MoSi2 (I4/mmm), Si-on-Mo antisite defect (Si_Mo) by LAK + defect scattering theory (remark: not checked against measurements; only the initial slope, as a whole at.% may add far less; may not be converged with the cell's size) → direction-averaged residual resistivity per atomic percent in the dilute limit 392 μΩ cm per at.%